Calculated properties

reaction Ta(NH2)Cp(CO)3* → TaCp(CO)3* + NH2* on N-terminated ε-TaN(10-11) | rev-vdW-DF2 (remark: this method puts whole depositions too far uphill) | energy change of the surface reaction, each species adsorbed on its own: -1.70 eV
layered hexagonal phase of BeO with a magnesium cation fraction of 41.7%, constrained to stay flat, stress-free, one quasi-random Be28Mg20O48 cell | r2SCAN (remark: not checked against measurements) | energy relative to the wurtzite phase: 163.5 meV per formula unit
cubic C (#227), nearest-neighbor Al_C–V_C pair, charge 0, spin 1/2, about Cs symmetry, nucleus: C with 4 C at 1.53 to 1.54 Å, 5.17 Å from the atom with the most spin, mean of 2 alike | PBEsol on HSE06 geometries | isotropic HFCC for ¹³C: 2.55 MHz | ¹³C anisotropic hyperfine parameter b (A∥ = a + 2b): 0.90 MHz | Voronoi spin population of the atom: 0.005 electrons
aminated monoclinic HfO2(001), with 3.8 bridging NH2 and 3.8 bridging OH per nm², then modified (NH2 replaced by Cl: 3.8 per nm²), recoil ejection of HfCl from the surface, kick along the outward normal to the group HfCl as a whole with ligands that it shared with its neighbours, which has 5 Hf-O and 1 Cl-Hf bonds to the surface and whose Hf lies 2.26 Å below the highest atom, 1.06 nm² cell at 0 K | r2SCAN molecular dynamics (remark: not checked against measurements; may be off, as the trajectory didn't conserve energy well) | estimated outward kinetic energy of the ejected HfClO(OH) after a recoil of 14.53 eV: 0.80 eV
α-cristobalite SiO2(101) slab with single (Q3) silanols at a coverage of 4.9 nm⁻², Si atom (in C4H11O2Si; bonded to H and 2 O, and to O of the surface) of the adsorbed product of the step O-Si(OEt)3* → O-SiH(OEt)2* + MeCH=O (earlier: Si(OEt)4 binds at O-H and loses OEt as EtOH), coverage 0.61 per nm² | HSE06 ΔSCF on r2SCAN+rVV10 geometries (remark: its lab check passed, but had no case like this; the product may have lower forms) | binding energy Eb of the silicon 2p3/2 level with respect to the vacuum level of the surface without adsorbates (calibrated to one measured line): 108.28 eV | Si 2p3/2 CLS relative to the substrate component: -0.41 eV
extra Be atom in organosilicate glass (SiCOH) with CH2 as a quarter of its bridges, Fermi level at mid-gap | DD-PBE0 on r2SCAN geometries (remark: not checked against measurements; the glass is a bond-switching model; no lower charge was tried) | most stable charge state: 0.00 e
rutile TiO2(110), clean surface, reaction H2O → OH* + H* (dissociative adsorption), 1.15 nm² cell | RPBE//r2SCAN+rVV10 (remark: r2SCAN+rVV10 missed its lab check on barriers; sensitive to the slab's thickness) | activation barrier relative to the adsorbed state: 0.30 eV | ETS − E(separated reactants): -0.10 eV | ΔE‡_rev: 0.41 eV
baddeleyite (ZrO2), nearest-neighbor Ge_Zr–Sr_Zr pair, charge -1, spin 1/2, about C1 symmetry, nucleus: Zr with 7 O at 2.07 to 2.21 Å, 2.16 Å from the atom with the most spin | HSE06 (remark: this charge is never the stable one; the isotropic part lacks core polarization) | b(⁹¹Zr) (axial hf coupling, A∥ = a + 2b): 0.31 MHz
HBr adsorbed on bare GaSb(110), coverage 0.63 per nm², reacted: split into Br (on Ga) and H (on Sb), 1 Br-H bond opened | ωB97M-V//r2SCAN+rVV10 (remark: the same calculation in r2SCAN+rVV10 missed its lab check; other products may be lower) | reactive adsorption energy E_ads vs. gas-phase adsorbate (more negative = stronger binding): -1.08 eV
Me-amd adsorbed on Ru(10-15) precovered with 17.7 Si per nm², 1.69 nm² cell, Me-amd: N,N'-dimethylacetamidinate | r2SCAN+rVV10//rev-vdW-DF2 (remark: the same calculation in rev-vdW-DF2 missed its lab check on clean surfaces; the surface itself rearranges; the layer rearranges into a lower form than its reference; the layer is metastable) | formation energy w.r.t. CH4(g) + NH3(g) + H2(g): 2.68 eV
water attack on the Si-O linkage in the Si(OSiH3)2F-OSiH3 cluster (a model of SiO2), assisted by acetic acid, in aqueous solution, 3 further explicit waters, etchant at 1 mol/L, associative path | ωB97M-V/SMD//B3LYP-D4 (remark: this method missed its lab check) | relative electronic energy of the pre-reactive complex (separated reactants set to zero): -35.8 kJ/mol | electronic energy of the first transition state (Si-O bond formation) relative to the separated reactants: -23.9 kJ/mol | electronic energy of the intermediate adduct with respect to the isolated reactants: -35.6 kJ/mol | ΔEel(TS2, Si–O cleavage + 2 H transfers) vs. separated reactants: 1.7 kJ/mol | ΔEel(separated reactants → product complex): -32.7 kJ/mol
initially clean Al(100) surface with F at a coverage of 0.8 × 10¹⁴ cm⁻², recoil ejection of Al from the surface, kick along the outward normal to the Al atom, which has 8 Al-Al and 1 Al-F bonds to the surface and lies 1.16 Å below the highest atom, 1.27 nm² cell at 0 K | r2SCAN | mean length of the Al-Al bonds anchoring it to the surface, before the kick: 2.86 Å | initial length of the Al–F bond to the surface: 1.87 Å | Bader charge on the kicked Al atom before the kick: 0.55 e | average net atomic charge (Bader) per Al atom bonded to it before the recoil is applied: 0.06 e | average net atomic charge (Bader) per F atom bonded to it before the recoil is applied: -0.98 e
c-BN, Au_B | HSE06 | max. stable charge state q: 1 e | lowest stable net charge: -2 e
O_i point defect near the interface of a-La2O3 on a-SiO2, 5.3 Å into the amorphous La2O3 from interface 1, bonded to 3 La + 1 O at charge +2, bonded to 4 La at charge -2 | HSE06 (remark: one site in one model; a metastable level; includes a wider rearrangement of the stack; this method missed its lab check) | thermodynamic transition level ε(0/-1) relative to the valence band maximum of amorphous La2O3: 2.13 eV | separation between the amorphous La2O3 conduction-band edge and the 0/-1 trap level, EC − Et: 2.59 eV | thermodynamic transition level ε(0/-1) relative to the valence band maximum of amorphous SiO2: 4.28 eV | separation between the amorphous SiO2 conduction-band edge and the 0/-1 trap level, EC − Et: 3.19 eV
w-AlN, P_N, net spin 1 μB at charge +1 and 0 μB at charge 0 | HSE06 (remark: such energies were too low in their lab check) | vertical photoluminescence energy for electron capture at charge +1: 3.83 eV | E_abs for electron photoemission to the conduction band from q = 0 (vertical): 5.34 eV | vertical emission energy for radiative hole capture at charge state 0: 0.25 eV | vertical photoionisation energy for hole release from charge state +1: 1.77 eV
a-InZnO (In:Zn = 1:2), metal atom (of those within 4 Å) whose 1s level changes most at interstitial H (charge +1) | LAK ΔSCF on r2SCAN geometries (remark: not checked against measurements; a learned potential made the glass; some sites aren't minima in HSE06; some sites include a lasting rearrangement of the glass) | 1-sigma scatter of the Zn 2p core-electron binding energy shift (ΔCEBE) across 21 sites where the atom concerned is zinc: 0.24 eV